DFT results

| compound | system | functional | remark | result |
|---|---|---|---|---|
| reaction of SiBr₂Cl₂ with HCl to form SiBrCl₃ and HBr in the gas phase | - | transition-state theory with Eckart tunneling on PW6B95-D3(BJ)//ωB97X-D3(BJ) | the same calculation in ωB97M-V missed its lab check on rates | log10(k∞/cm³ molecule⁻¹ s⁻¹) at 100 °C -35.4; log10(k∞/cm³ molecule⁻¹ s⁻¹) at 200 °C -30.7; log10(k∞/cm³ molecule⁻¹ s⁻¹) at 300 °C -27.6; log10(k∞/cm³ molecule⁻¹ s⁻¹) at 400 °C -25.4 |
| Al(N(CH₃)₂)2* + CuCl* → Al(N(CH₃)₂)2Cl* + Cu* on η2-CuAl(001) (axis convention b < c < a), Al/Cu termination | - | optB88-vdW//rev-vdW-DF2 | this method puts whole depositions too far uphill | surface reaction energy ΔE, each adsorbate in its own cell -0.08 eV |
| rhombohedral YOF | Se replacing O | DD-RSH-CAM | - | distance between Se and its nearest neighbor O in the +6 charge state 1.67 Å; Se off-site displacement, q = +6 2.22 Å; distance between Se and its nearest neighbor O in the +2 charge state 1.80 Å; Se off-site displacement, q = +2 0.43 Å; distance between Se and its nearest neighbor Y in the 0 charge state 2.57 Å; Se off-site displacement, q = 0 0.45 Å |
| reaction Rh(C2H4)2(acac)(g) + 43/6 O3(g) → Rh(s) + 7 CO2(g) + 2 CO(g) + 15/2 H2O(g) | acac: acetylacetonate | ωB97M(2) with measured sublimation enthalpies | the same calculation in ωB97M-V missed its lab check | enthalpy change of the reaction at 298 K -59.23 eV |